Formula  System  Functional  Remark  Result
amorphous ternary oxide containing indium and gallium in a mole ratio of 1 to 1  O atom (bonded to 1 In and 2 Ga; 2.65 Å from the defect) at interstitial H (charge +1; as a hydroxyl; nearest metals In at 2.5 Å, Ga at 2.5 Å, Ga at 2.7 Å, Ga at 3.1 Å and Ga at 3.1 Å)  HSE06 on r2SCAN geometries  such values missed their lab check; a learned potential made the glass; includes a lasting rearrangement of the glass  C_Q(¹⁷O) 5.02 MHz
amorphous Ga-Zn oxide (Ga:Zn = 1:2)  O atom (bonded to 2 Ga and 1 Zn; 3.09 Å from the defect) at interstitial H (charge +1; as a hydroxyl; nearest metals Ga at 2.5 Å, Zn at 2.5 Å, Zn at 2.8 Å, Ga at 3.0 Å and Zn at 3.3 Å)  HSE06 on r2SCAN geometries  such values missed their lab check; a learned potential made the glass; includes a lasting rearrangement of the glass  C_Q(¹⁷O) 6.09 MHz
amorphous ternary oxide containing indium and zinc in a mole ratio of 1 to 2  O atom (bonded to 4 Zn; 2.95 Å from the defect) at interstitial H (charge -1; as a hydroxyl; nearest metals Zn at 2.2 Å, Zn at 2.4 Å, Zn at 2.5 Å, Zn at 2.5 Å and Zn at 2.6 Å)  HSE06 on r2SCAN geometries  such values missed their lab check; a learned potential made the glass; it may ionize in a larger cell; metals trap two of the electrons, and in HSE06 such forms are almost never as stable as charge +1; includes a lasting rearrangement of the glass  C_Q(¹⁷O) -2.61 MHz
a-In–Ga–Zn–O with cation ratio In:Ga:Zn = 10:1:1  O atom (bonded to 3 In and 1 Ga; 2.95 Å from the defect) at an O vacancy (charge +2; the missing O was bonded to 3 In and 1 Ga; nearest metals Ga at 2.2 Å, In at 2.3 Å, In at 2.8 Å and Ga at 3.9 Å)  r2SCAN  such values missed their lab check; a learned potential made the glass; includes a lasting rearrangement of the glass  C_Q(¹⁷O) -2.04 MHz; quadrupolar asymmetry parameter η_Q 0.59
amorphous InGaZnO4 (cooled at 270 K/ps)  O atom (bonded to 2 In and 2 Zn; 3.71 Å from the defect) at an O vacancy with one H 3.0 Å away (charge -1; as H on metal; the missing O was bonded to 1 In, 1 Ga and 1 Zn; the metals nearest to the vacant site are Zn at 1.6 Å, In at 2.0 Å, Ga at 2.5 Å, Zn at 3.1 Å and Zn at 3.5 Å)  r2SCAN  such values missed their lab check; a learned potential made the glass; it may ionize in a larger cell; metals trap two of the electrons, and in HSE06 such forms are almost never as stable as charge +1; includes a lasting rearrangement of the glass  C_Q(¹⁷O) -2.65 MHz; quadrupolar asymmetry parameter η_Q 0.81
a-Ga2O3  O atom (bonded to 3 Ga; 3.98 Å from the defect) at an O vacancy holding two H (charge 0; as two H on metals; the missing O was bonded to 3 Ga; nearest metals Ga at 1.8 Å, Ga at 1.9 Å, Ga at 2.0 Å, Ga at 2.8 Å and Ga at 3.2 Å)  r2SCAN  such values missed their lab check; a learned potential made the glass  C_Q(¹⁷O) 4.43 MHz; quadrupolar asymmetry parameter η_Q 0.86
amorphous In-Zn oxide (In:Zn = 1:1)  O atom (bonded to 3 In and 1 Zn; 3.57 Å from the defect) at an O vacancy holding one H (charge -1; as H on metal; the missing O was bonded to 1 In and 3 Zn; nearest metals Zn at 2.2 Å, Zn at 2.2 Å, Zn at 2.2 Å, In at 2.3 Å and Zn at 2.7 Å)  LAK on r2SCAN geometries  such values missed their lab check; a learned potential made the glass; it may ionize in a larger cell; metals trap two of the electrons, and in HSE06 such forms are almost never as stable as charge +1  C_Q(¹⁷O) 2.03 MHz
amorphous In-Ga-Zn oxide (In:Ga:Zn = 3:2:1)  O atom (neighbours Ga at 1.89 Å (which has 4 O), In at 2.25 Å (5 O), In at 2.35 Å (6 O), In at 2.36 Å (5 O); 2.48 Å from the defect) at an O vacancy holding one H (charge +1; as H on metal; the missing O was bonded to 4 In; nearest metals In at 2.0 Å, In at 2.2 Å, In at 2.2 Å, In at 2.3 Å and Ga at 3.3 Å)  LAK on r2SCAN geometries  such values missed their lab check; a learned potential made the glass  C_Q(¹⁷O) -2.34 MHz; quadrupolar asymmetry parameter η_Q 0.59
amorphous Ga-Zn oxide (Ga:Zn = 1:1)  O atom (bonded to 2 Ga and 1 Zn; 3.10 Å from the defect) at interstitial H (charge +1; as a hydroxyl; nearest metals Ga at 2.4 Å, Zn at 2.6 Å, Zn at 2.9 Å, Ga at 3.2 Å and Zn at 3.2 Å)  r2SCAN  such values missed their lab check; a learned potential made the glass; includes a lasting rearrangement of the glass  C_Q(¹⁷O) 5.60 MHz; quadrupolar asymmetry parameter η_Q 0.35
amorphous ternary oxide containing indium and zinc in a mole ratio of 5 to 1  O atom (bonded to 3 In and 1 Zn at 2.07 to 2.33 Å), non-defective cell, melt-quench realization 3  HSE06 on r2SCAN geometries  such values missed their lab check; a learned potential made the glass  C_Q(¹⁷O) -2.10 MHz
amorphous ternary oxide containing indium and zinc in a mole ratio of 2 to 1  O atom (bonded to 2 In and 2 Zn; 3.16 Å from the defect) at interstitial H (charge -1; as H on metal; nearest metals Zn at 1.6 Å, Zn at 1.7 Å, In at 2.9 Å, In at 3.3 Å and Zn at 3.6 Å)  r2SCAN  such values missed their lab check; a learned potential made the glass; usually not the lowest form at this charge; includes a lasting rearrangement of the glass; the sign means little, as η is near 1  C_Q(¹⁷O) -3.06 MHz; quadrupolar asymmetry parameter η_Q 0.93
amorphous ternary oxide containing gallium and zinc in a mole ratio of 5 to 1  O atom (bonded to 3 Ga; 2.60 Å from the defect) at an O vacancy (charge +2; the missing O was bonded to 3 Ga; nearest metals Ga at 1.8 Å, Ga at 1.9 Å, Ga at 2.6 Å, Ga at 3.2 Å and Ga at 3.3 Å)  HSE06 on r2SCAN geometries  such values missed their lab check; a learned potential made the glass; includes a lasting rearrangement of the glass  C_Q(¹⁷O) 5.61 MHz